Computed values

[PBEsol on rescaled r2SCAN geometries] Re in P63/mmc, C trapped at a vacancy, C next to 5 Re (remark: not checked against measurements): binding energy of interstitial C to the vacancy (positive if they attract, without zero-point energy) = 0.57 eV, binding energy of interstitial C to the vacancy (positive if they attract, with zero-point energy from r2SCAN) = 0.58 eV